First-principles data

Nb on Mo's site beside a vacancy of Te in free-standing monolayer 2H-MoTe2 was studied in r2SCAN+rVV10 (remark: the carrier is lower when delocalised; such values missed their lab check), where its charge-state transition level (+1/0) referenced to the VBM equals -0.25 eV, its charge-state transition level (+1/0) under the CBM equals 1.42 eV and its ε(+1/0) − E_vac equals -5.32 eV.

the Br adatom defect in free-standing monolayer WS2 (2H phase) was studied in dielectric-dependent range-separated hybrid r2SCAN (remark: such values missed their lab check), where its charge-state transition level (+1/0) referenced to the VBM equals 0.34 eV, its charge-state transition level (+1/0) under the CBM equals 2.58 eV, its ε(+1/0) − E_vac equals -6.09 eV, its charge-state transition level (0/−1) referenced to the VBM equals 1.74 eV, its charge-state transition level (0/−1) under the CBM equals 1.19 eV and its ε(0/-1) − E_vac equals -4.69 eV.

N on As's site in cubic BAs in F-43m was studied in r2SCAN with HSE06 band edges, where its charge-state transition level (0/−1) referenced to the VBM equals 1.64 eV and its charge-state transition level (0/−1) under the CBM equals 0.19 eV.

Within HSE06, a chromium interstitial defect in tetragonal O3PbTi in P4mm (remark: a lower state may be missing; a less sure level; less sure for a partly filled d or f shell; a charge may not be stable; an unsure finite-size correction; the host's gap is unsure; this method missed its lab check) is found to have a charge-state transition level (+6/+3) referenced to the VBM of 0.19 eV and a charge-state transition level (+6/+3) under the CBM of 2.96 eV.